an isolated pair of neutral Ne and In atoms (lowest electronic state found, relative to the separate atoms) was studied in scalar-relativistic r2SCAN (remark: not checked against measurements), where its two-body interaction energy at 0.5 Å separation equals 973.0 eV, its two-body interaction energy at 0.6 Å separation equals 549.5 eV, its two-body interaction energy at 0.7 Å separation equals 329.2 eV, its two-body interaction energy at 0.8 Å separation equals 207.7 eV, its two-body interaction energy at 0.9 Å separation equals 135.5 eV and its two-body interaction energy at 1 Å separation equals 88.18 eV.